| Crystal | Symmetry | Case | Theory | Remark | Result |
|---|---|---|---|---|---|
| LiNbO3-type lithium tantalate | - | rhodium incorporated on the lithium sublattice (RhLi) | r2SCAN | the spin is unsure | unpaired electron number in the q = +5 state 3; unpaired electron number in the q = +4 state 2; unpaired electron number in the q = +3 state 1; unpaired electron number in the q = +2 state 0.0; unpaired electron number in the q = 0 state 2; unpaired electron number in the q = -2 state 0.0 |
| ordered Mg0.25Zn0.75Se | P-43m, No. 215 | indium incorporated on the magnesium sublattice (InMg), an ordered alloy | r2SCAN | - | unpaired electron number in the q = +1 state 0.0; unpaired electron number in the q = 0 state 1 |
| rhombohedral lithium niobate | R3c, No. 161 | palladium incorporated on the niobium sublattice (PdNb) | r2SCAN | the spin is unsure | unpaired electron number in the q = -4 state 1; unpaired electron number in the q = -5 state 0.0; μ_Pd in the PAW sphere at defect charge state q = +2 0.27 μB; μ_Pd in the PAW sphere at defect charge state q = +1 0.26 μB; μ_Pd in the PAW sphere at defect charge state q = -2 0.59 μB; μ_Pd in the PAW sphere at defect charge state q = -3 1.27 μB |
| ordered In0.25Al0.75As | P-43m, No. 215 | lead incorporated on the aluminum sublattice (PbAl), an ordered alloy | r2SCAN | - | unpaired electron number in the q = +1 state 0.0; unpaired electron number in the q = 0 state 1; unpaired electron number in the q = -1 state 0.0; μ_Pb in the PAW sphere at defect charge state q = 0 0.10 μB |
| InAl3P4 | P-43m | Ru on In's site, an ordered alloy | r2SCAN | the spin is unsure | unpaired electron number in the q = +1 state 0.0; unpaired electron number in the q = 0 state 1; unpaired electron number in the q = -1 state 2; unpaired electron number in the q = -2 state 3; μ_Ru in the PAW sphere at defect charge state q = 0 0.52 μB; μ_Ru in the PAW sphere at defect charge state q = -1 1.07 μB |
| cristobalite-like germanium diselenide | I-42d, No. 122 | iridium incorporated on the germanium sublattice (IrGe) | r²SCAN+rVV10 | the spin is unsure | unpaired electron number in the q = +1 state 0.0; unpaired electron number in the q = 0 state 1; unpaired electron number in the q = -1 state 0.0; unpaired electron number in the q = -2 state 1; unpaired electron number in the q = -3 state 0.0; μ_Ir in the PAW sphere at defect charge state q = 0 0.40 μB |
| ordered GeSe0.75S0.25 | P-1, No. 2 | palladium incorporated on the germanium sublattice (PdGe), an ordered alloy, on the 2i site with 1 S + 2 Se neighbours at a mean 2.53 Å | r²SCAN+rVV10 | the spin is unsure | unpaired electron number in the q = 0 state 0.0; unpaired electron number in the q = -1 state 1; unpaired electron number in the q = -2 state 0.0; μ_Pd in the PAW sphere at defect charge state q = -1 0.34 μB |
| WO3 (tungsten(VI) oxide) | P21/c, No. 14 | palladium incorporated on the tungsten sublattice (PdW) | r2SCAN | the spin is unsure | unpaired electron number in the q = +1 state 1; unpaired electron number in the q = -1 state 1; unpaired electron number in the q = -2 state 0.0; unpaired electron number in the q = -3 state 1; μ_Pd in the PAW sphere at defect charge state q = +1 -0.03 μB; μ_Pd in the PAW sphere at defect charge state q = -1 0.07 μB |
| ordered GeSe0.25S0.75 | P-1, No. 2 | aluminum incorporated on the germanium sublattice (AlGe), an ordered alloy, on the 2i site with 3 S neighbours at a mean 2.44 Å | r²SCAN+rVV10 | - | unpaired electron number in the q = +1 state 0.0; unpaired electron number in the q = 0 state 1; unpaired electron number in the q = -1 state 0.0; μ_Al in the PAW sphere at defect charge state q = 0 0.15 μB |
| c-boron arsenide | - | calcium incorporated on the boron sublattice (CaB) | r2SCAN | - | unpaired electron number in the q = +1 state 0.0; unpaired electron number in the q = 0 state 1; unpaired electron number in the q = -1 state 0.0; μ_Ca in the PAW sphere at defect charge state q = 0 0.02 μB |
| zincblende indium antimonide | F-43m, No. 216 | palladium incorporated on the indium sublattice (PdIn) | r²SCAN+rVV10 | the spin is unsure | unpaired electron number in the q = 0 state 1; μ_Pd in the PAW sphere at defect charge state q = 0 0.23 μB |
| rutile SnO2 | P42/mnm | Pt on Sn's site | r2SCAN | the spin is unsure | unpaired electron number in the q = +1 state 1; unpaired electron number in the q = 0 state 0.0 |
| ordered In0.125Al0.875N | Cm, No. 8 | strontium incorporated on the aluminum sublattice (SrAl), an ordered alloy, on the 2a site with 4 N neighbours at a mean 1.91 Å | r2SCAN | the spin is unsure | unpaired electron number in the q = 0 state 1; unpaired electron number in the q = -1 state 0.0 |
| rutile magnesium fluoride | P42/mnm, No. 136 | gold incorporated on the magnesium sublattice (AuMg) | r2SCAN | the spin is unsure | unpaired electron number in the q = +2 state 1; unpaired electron number in the q = +1 state 2; unpaired electron number in the q = 0 state 1; unpaired electron number in the q = -1 state 0.0; unpaired electron number in the q = -3 state 0.0; μ_Au in the PAW sphere at defect charge state q = +2 0.47 μB |